formula	space group	method	remark	result
BaBePH(01-11) surface	P3m1	r2SCAN+rVV10	may be polar	surface energy per unit area 0.88 J m⁻²
barium lanthanum copper oxide (BaLaCuO₄)	C2/m	r2SCAN meta-GGA	-	largest local moment 0.74 μ_B; magnetisation μ_0M 0.00 T; min(E_non-FM) − E_FM -55 meV per magnetic atom